Calculated properties

Calculations on the orthorhombic MgCd₂Se₃ (010) surface [#44] (t_film = 19.2 Å) with hybrid DFT (HSE06) yield a calculated electronic band gap of 2.4 eV. Calculations on a substitutional Sc impurity at the Ca site (ScCa) in tetragonal CaPtSiGe₂ [#107] (substituted fraction x = 1/5) with PET-MAD-S 1.6 (machine-learned potential) yield a substitutional energy of 0.8 eV. With HISS+SOC, we obtain for the tetragonal LaAgOSe (101) surface [#129] (t_film = 11.2 Å) an electron affinity χ of 1.4 eV. With r2SCAN+rVV10, we obtain for a substitutional Mg impurity at the Sr site (MgSr) in antiferrodistortive SrTiO₃ (substituted fraction x = 1/8) a substitutional energy of 3.2 eV. Calculations on the monoclinic CoCrP₂ (010) surface [#11] (t_film = 6.1 Å) with DFT (r2SCAN) (remark: doubtful: it includes the strain energy of another functional's geometry) yield a surface energy γ of 1.8 J/m^2. Calculations on neutral antisite Cu on the Si sublattice (CuSi) (next to 4 Cu and 4 Zr) in tetragonal ZrNbCu₂Si₄ [#99] (supercell size: 32 atoms) with HISS yield a density of states within about 0.4 eV of the Fermi energy of 0.236 states/eV per atom. With PET-OMAD-S (machine-learned potential), we obtain for SrMgZnGa2 [I-4m2] an incompressibility of 47 GPa. Calculations on monoclinic AlPS₄ [#12] with BLYP+D3 yield a harmonic average of the effective mass of holes over crystal directions of 1.152 m₀. Calculations on CdZn2O3 [Cc] with DFT (r2SCAN) yield an enthalpy of formation of -1.5 eV atom⁻¹. With HSE06+D3(BJ), we obtain for Be2H3BO5 [P1] a calculated widest gap in the density of states around EF of 7.503 eV and a calculated E_LUMO − E_HOMO of 7.503 eV. With hybrid DFT (HSE06), we obtain for the (001) surface of TiNb2Ru6Al3 [Immm] (6.5 Å film) (remark: doubtful: it includes the strain energy of another functional's geometry) a surface energy γ of 2.9 J/m^2. Calculations on the orthorhombic Ca₂Ag (110) surface [#62] (t_film = 3.5 Å) with DFT (PBEsol) yield a surface energy γ of 0.6 J/m^2. With BEEF-vdW, we obtain for Si substituting for Al in La6Al2NO [Fm-3m] (1 in 8) a density of states within about 0.4 eV of the Fermi energy of 0.642 states/eV per atom. Calculations on rhombohedral Y₆TaO₁₂ [#148] with DFT (r2SCAN) yield a lattice constant a of 9.787 Å and a cell parameter along the c axis of 9.303 Å. With hybrid DFT (HSE06), we obtain for the tetragonal TlHF₂ (100) surface [#140] (t_film = 11.7 Å) a calculated Eg^dir of 4.932 eV. Calculations on a neutral O interstitial in GaAl3N3P [Cm] (32-atom cell) with DFT (PBEsol) yield a calculated E_LUMO − E_HOMO of 0.000 eV. Calculations on the tetragonal Hf₃TaRh₂ (110) surface [#123] (t_film = 9.2 Å) with DFT (r2SCAN) yield a surface energy γ of 2.0 J/m^2. Calculations on the (110) surface of CaPtAl4 [Cmcm] (12.1 Å film) with r2SCAN+SOC yield a density of states within about 0.2 eV of the Fermi energy of 0.343 states/eV per atom. Calculations on the monoclinic TiTa₂Nb₆ (001) surface [#12] (t_film = 10.0 Å) with DFT (r2SCAN) yield a mean nearest-neighbour distance of 2.718 Å, a vertical distance between the film's topmost and bottommost nuclei of 8.875 Å and a shortest interatomic distance of 2.591 Å. With DFT (r2SCAN), we obtain for the (10-10) surface of EuHgPb [P63mc] (12.9 Å film) (remark: doubtful: it includes the strain energy of another functional's geometry) a surface energy γ of 0.8 J/m^2. With RS-DDH, we obtain for a neutral missing I atom (VI) in triclinic H₆CdI₂C₂N₂O₂ [#2] (supercell size: 30 atoms) (remark: doubtful) a calculated widest gap in the density of states around EF of 2.070 eV. Calculations on cubic ErNi₄Cd [#216] with DFT (PBEsol) yield a lattice constant a of 6.904 Å. Calculations on rhombohedral LiTlPb₂O₆ [#146] with DFT (r2SCAN) yield a lattice constant a of 5.587 Å and a cell parameter along the c axis of 14.64 Å. Calculations on neutral antisite Ta on the W sublattice (TaW) in rhombohedral Ta₂NbWC₃ [#160] (supercell size: 28 atoms) with MS-B86bl yield a density of states within about 0.4 eV of the Fermi energy of 0.357 states/eV per atom. With DFT (r2SCAN), we obtain for a substitutional Sn impurity at the S site (Sn_S) in 1T-VS₂ [#164] (substituted fraction x = 1/18) a density of states within about 0.4 eV of the Fermi energy of 0.419 states/eV per atom, a spin polarization near the Fermi level of 81.43 %, a total spin moment per cell of 12.98 μ_B and a largest local spin magnetic moment μ_spin of 1.439 μ_B. Calculations on tetragonal Sc₅AuCu₄ [#123] with PET-OMAD-S (machine-learned potential) yield an elastic tensor component C44 of 54.43 GPa, a Poisson's ratio (Hill) of 0.308, a longitudinal sound velocity vl (polycrystalline) of 4.746 km s⁻¹, an isotropic aggregate VS of 2.498 km s⁻¹ and a Debye temperature derived from elastic moduli of 323.4 K. With HISS, we obtain for the monoclinic SrTcO₃ (100) surface [#12] (t_film = 12.2 Å) a calculated electronic band gap of 2.2 eV. Calculations on monoclinic Pd₄BiP [#8] with r2SCAN+SOC yield a density of states within about 0.4 eV of the Fermi energy of 0.367 states/eV per atom. With HSEsol, we obtain for the rhombohedral Ti₂Ru₃Sb₂ (112̄0) surface [#160] (t_film = 10.9 Å) a calculated electronic band gap of 0.3 eV. With hybrid DFT (HSE06), we obtain for the tetragonal Cu₂AlBSe₄ (100) surface [#82] (t_film = 8.1 Å) (remark: doubtful: the cells may differ in a second way, such as a distortion that only some of them made, so their differences needn't come from the stated change) a calculated electronic band gap of 2.2 eV. With GFN1-xTB (tight binding), we obtain for monoclinic Ge₅Si₄C [#8] a density of states within about 0.4 eV of the Fermi energy of 0.104 states/eV per atom. Calculations on a substitutional Zn impurity at the Hg site (ZnHg) in tetragonal ordered Cd₀.₅Hg₀.₅Se₀.₂₅Te₀.₇₅ [#115] (substituted fraction x = 1/8) with hybrid DFT (HSE06) yield a calculated widest gap in the density of states around EF of 0.634 eV and a calculated E_LUMO − E_HOMO of 0.634 eV.